Simulation summary

LDA on r²SCAN+rVV10 geometries gives a free-standing (-111) film of 6 cation layers cut from monoclinic (P21/c) HfO2 (bare, doped with 1 Ba for Hf and 1 O vacancy per 44 Å² cell, dopants in the outermost cation layer) (remark: not checked against measurements) a solution energy (taking up rock-salt BaO and giving off monoclinic HfO2) of -1.244 eV per Ba and a change on doping in the vacuum-level step (face near the dopants minus far face) of -1.87 eV.